First-principles data

crystal, space group, system, theory, calculated band gap [eV], experiment
ScAlN2, C2/m, -, HSE, 1.91, -
Zr2PbSiO8, I-4m2, +2.4% uniaxial strain along [001], r²SCAN, 2.44, -
La2ScAlO6, P4/mmm, at 6 GPa, HSEsol, 4.29, -
Au2SiP2, Cmcm, at 3 GPa, GGA-PBE, 0.00, -
marcasite iron disulfide, Pnnm, -2% biaxial strain in the (001) plane, GGA-PBEsol, 0.97, -
YBO3, Pm-3m, -, HSE06@PBE, 4.81, -
CuGe3Te4, Cmmm, at 6 GPa, GGA-PBE, 0.00, -
Ga2PAs, P3m1, +1.5% biaxial strain in the (0001) plane, GGA-PBEsol, 0.78, "unstrained GaP0.5As0.5 (alloy, F-43m): band gap 2.05 eV"